Formula; Symmetry; System; Theory; Remark; Result
Cu2CaPbSe4; #123; -; MACE-MPA-0 (machine-learned potential); -; lowest optical phonon at the zone centre (negative if imaginary) 29.36 cm⁻¹
VNbCP; P-6m2; -; PET-MAD-S 1.6 (machine-learned potential); -; lowest optical phonon at the zone centre (negative if imaginary) 133.0 cm⁻¹
CdTl2GeTe4; #121; uniaxial [001] strain of +1%; GGA-PBEsol; doubtful; lowest optical phonon at the zone centre (negative if imaginary) -47.20 cm⁻¹
NaAlSi; P4/nmm; -; DFT-LDA; -; lowest optical phonon at the zone centre (negative if imaginary) 114.5 cm⁻¹
PbSi2N4; #122; -; GFN1-xTB (tight binding); -; lowest optical phonon at the zone centre (negative if imaginary) 86.54 cm⁻¹
cuprite Cu2O; -; under biaxial strain of +2.4% in the (110) plane; PET-MAD-S 1.6 (machine-learned potential); -; lowest optical phonon at the zone centre (negative if imaginary) 58.32 cm⁻¹
Al6RuNi; #187; -; PET-OMat-S (machine-learned potential); -; lowest optical phonon at the zone centre (negative if imaginary) 94.18 cm⁻¹
Bi2Na2O3Se; #44; -; MACE-MPA-0 (machine-learned potential); -; lowest optical phonon at the zone centre (negative if imaginary) -223.8 cm⁻¹
YLuO3; #156; -; DFT-LDA; -; "lowest optical phonon at the zone centre (negative if imaginary) 127.7 cm⁻¹; mean electronic relative permittivity 4.455; long-wavelength refractive index (mean over directions) 2.111; birefringence (extraordinary less ordinary index) -0.033"
naquite (FeSi); -; -; r2SCAN meta-GGA; -; lowest optical phonon at the zone centre (negative if imaginary) 232.9 cm⁻¹
marcasite-type RuAs2; #58; under biaxial strain of +1.6% in the (001) plane; GGA-PBEsol; -; lowest optical phonon at the zone centre (negative if imaginary) 125.9 cm⁻¹
SnEuN2; #156; -; MACE-MPA-0 (machine-learned potential); -; lowest optical phonon at the zone centre (negative if imaginary) 67.77 cm⁻¹
SbAlSe2Te; -; sheet, on the lattice of SbScSe2Te; GGA-PBEsol; -; lowest optical phonon at the zone centre (negative if imaginary) 34.47 cm⁻¹
ilmenite SnZnO3; -; under biaxial strain of +1.5% in the (0001) plane; rigid-ion Morse (force field); -; lowest optical phonon at the zone centre (negative if imaginary) 117.8 cm⁻¹
ZrHfSr2O6; #38; -; MACE-MPA-0 (machine-learned potential); -; lowest optical phonon at the zone centre (negative if imaginary) 18.75 cm⁻¹
ordered InSe0.5S0.5; #156; under an applied pressure of 3 GPa; PET-OMAD-S+D3(BJ) (machine-learned potential); -; lowest optical phonon at the zone centre (negative if imaginary) 32.52 cm⁻¹